Simulation summary

compound, case, method, remark, "core-level S 2p3/2 binding energy (from the vacuum level of the adsorbate-free surface, calibrated to one measured line) [eV]"
"hydroxylated monoclinic ZrO2(-111), with 4.5 bridging OH per nm²", "S atom (bonded to 2 H, and to Zr of the surface; donating an H bond to O) of intact adsorbed H2S, coverage 0.75 per nm²", r2SCAN ΔSCF on r2SCAN+rVV10 geometries, "its lab check passed, but had no case like this; at best metastable, as a reacted form is lower", 168.69